[DFT (PBEsol)] BaZn2Bi2 (space group P-3m1): softest optical mode frequency at q = 0 (negative if unstable) = 23.15 cm^-1
[r2SCAN meta-GGA] TiCu2Zn (space group P4/mmm, #123): softest optical mode frequency at q = 0 (negative if unstable) = 145.2 cm^-1
[DFT (PBEsol)] Co4Ni3 (space group I4/mmm, #139): softest optical mode frequency at q = 0 (negative if unstable) = 105.2 cm^-1
[MACE-MPA-0 (machine-learned potential)] Hf2FeN (space group R3m, #160): softest optical mode frequency at q = 0 (negative if unstable) = 76.78 cm^-1
[DFT (PBEsol)] Ta2TiSi3C6 (space group P3m1, #156): softest optical mode frequency at q = 0 (negative if unstable) = 45.13 cm^-1
[PET-OMat-S (machine-learned potential)] InAl3BN5 (space group Cm): softest optical mode frequency at q = 0 (negative if unstable) = -278.1 cm^-1
[DFT-LDA] CdO (space group Fm-3m), +1.5% uniaxial strain along [001]: softest optical mode frequency at q = 0 (negative if unstable) = 224.1 cm^-1
[DFT (PBEsol)] AgCd5 (space group P4/mmm): softest optical mode frequency at q = 0 (negative if unstable) = 28.88 cm^-1